Computed values

We ran DFT-PBEsol on Cu3In (P63/mmc) and found that its phonon-limited basal-plane resistivity at 300 K is 5.860 uOhm cm, its c-axis resistivity due to electron-phonon scattering at 300 K is 4.479 uOhm cm, its electron-phonon coupling constant λ is 0.300 and its electronic MFP λe (T = 300 K) is 15.72 nm.
We ran PBEsol+DMFT on TiSi3C4 (P3m1) and found that its largest screened d-shell local moment in the paramagnetic phase is 0.045 μB and its highest instantaneous on-site magnetic moment of the d electrons is 1.469 μB.